Computed values

| Formula | Space group | System | Functional | Result |
|---|---|---|---|---|
| Fe₃Ir₅ | #10 | - | BEEF-vdW | magnetic moment 0.00 μ_B/atom |
| C8H7BrO2 | P-1 | at 2 GPa | r2SCAN+D3(BJ) | CBM effective mass 5.44 m₀ |
| NbMoCu2Al4 | C2 | - | MACE-MPA-0 (machine-learned potential) | G_VRH 56.89 GPa; Young's modulus E in the Hill approximation 151.1 GPa; maximum zone-centre vibrational frequency of the computational cell 379.5 cm-1; relative energy vs. P4̄m2 ordering 0.387 meV atom⁻¹; ν_VRH 0.328; longitudinal sound velocity v_l (polycrystalline) 6.123 km/s |
| MgCd₄SeTe₄ | #160 | - | LDA | harmonic average of the effective mass of holes over crystal directions 0.164 m₀ |